According to r²SCAN, a Mg_Li center (site 3 of 3) in Li3 O4 Ta1 (P2/c, monoclinic) (1 out of 12) has a substitution energy E_sub of 1.2 eV. According to r²SCAN+rVV10, a Nb_Ti center (site 2 of 3) in Mg1 Ni6 Ti5 (C2/m, monoclinic) (1 out of 10) has a substitution energy E_sub of 0.7 eV. According to PET-MAD-S 1.6 (machine-learned potential), a vanadium-for-Ti substitution (8-fold site) in Ge3 Ti5 (P6₃/mcm, hexagonal) (1 out of 20) has a substitution energy E_sub of 0.3 eV. According to LDA, a Se_As center in As1 Br2 Ca3 Cl1 (P4/mmm, tetragonal) (1 out of 4) has a substitution energy E_sub of -0.5 eV. According to LDA, Mg substituting for Bi in BiGaO3 (Pmc21) (1 in 6) (remark: doubtful: it includes the strain energy of another functional's geometry) has a substitution energy E_sub of -0.9 eV. According to BEEF-vdW, a Cl_O center (site 3 of 3) in La1 O2 (P1̄, triclinic) (1 out of 18) (remark: doubtful: it includes the strain energy of another functional's geometry) has a substitution energy E_sub of -0.5 eV. At the r²SCAN level, a Fe_Ni center in La2 Ni1 Y1 (P4mm, tetragonal) (1 out of 8) shows a substitution energy E_sub of 1.6 eV. At the LDA level, a Si_Al center (14-fold site) in Al2 Cu4 Sc1 Ti1 (P4/mmm, tetragonal) (1 out of 8) (remark: doubtful: it includes the strain energy of another functional's geometry) shows a substitution energy E_sub of 0.4 eV. According to HSE, a Se_P center (site 1 of 5) in Al3 As3 B5 P5 (P3m1, trigonal) (1 out of 15) (remark: doubtful: the cells may differ in a second way, such as a distortion that only some of them made, so their differences needn't come from the stated change) has a substitution energy E_sub of 1.6 eV. According to LDA, a S_Cl center in As2 Cl2 Hg3 (P1̄, triclinic) (1 out of 10) (remark: doubtful: it includes the strain energy of another functional's geometry) has a substitution energy E_sub of 1.1 eV. At the GGA-PBEsol level, Mg substituting for Na in NaC (Immm) (1 in 16) shows a substitution energy E_sub of 0.9 eV. According to r²SCAN+rVV10, P substituting for Se in rock-salt SnSe (Fm-3m) (1 in 16) (remark: doubtful) has a substitution energy E_sub of 1.0 eV. According to r²SCAN, an Al_Ga center (next to 4 Cu, 9 Ga and 1 Sc) in Cu5 Ga7 Sc1 (Cm, monoclinic) (1 out of 14) has a substitution energy E_sub of -0.1 eV. At the LDA level, In substituting for Si in Cu2ZnSiSe4 (Pmn21) (1 in 4) (remark: doubtful: it includes the strain energy of another functional's geometry) shows a substitution energy E_sub of 0.1 eV. According to vdW-DF2, Si substituting for Sn in La2Sn2O7 (Fd-3m) (1 in 8) (remark: doubtful: it includes the strain energy of another functional's geometry) has a substitution energy E_sub of -1.4 eV. At the r²SCAN level, an Au_Cu center in Ca3 Cu1 Pt3 (Cmcm, orthorhombic) (1 out of 6) shows a substitution energy E_sub of -0.5 eV. According to SevenNet-l3i5 (machine-learned potential), S substituting for O (site 4 of 4) in LaBiO4 (P21/c) (1 in 16) has a substitution energy E_sub of 1.9 eV. According to N12, a N_B center in hexagonal VB₂ (1 out of 16) has a substitution energy E_sub of 3.9 eV. At the vdW-DF2 level, a Sn_In center (next to 2 As and 2 P) in ordered In₀.₈Al₀.₂P₀.₂As₀.₈ (I4̄m2, tetragonal) (1 out of 12) (remark: doubtful: it includes the strain energy of another functional's geometry) shows a substitution energy E_sub of 0.7 eV. At the GGA-PBEsol level, Fe substituting for Mn (site 1 of 2) in ZnMnSiO5 (P-1) (1 in 4) (remark: not the ground state) shows a substitution energy E_sub of 1.8 eV. At the GGA-PBEsol level, a Ca_Mg center in ordered Mg₀.₅Zn₀.₅La₂ (P4/mmm, tetragonal) (1 out of 4) shows a substitution energy E_sub of 0.5 eV. At the r²SCAN+D3(BJ)-ATM level, Ti substituting for Mo in scheelite-type SrMoO4 (I41/a) (1 in 4) shows a substitution energy E_sub of 2.3 eV. At the PET-MAD-S 1.6 (machine-learned potential) level, a Si_Al center in ordered In₀.₂₅Ga₀.₅Al₀.₂₅Sb (I4̄2m, tetragonal) (1 out of 5) shows a substitution energy E_sub of 0.9 eV. According to BEEF-vdW, Sb substituting for Zn (4-fold site) in Zn2HfO4 (Imma) (1 in 8) (remark: doubtful: it includes the strain energy of another functional's geometry) has a substitution energy E_sub of 3.0 eV.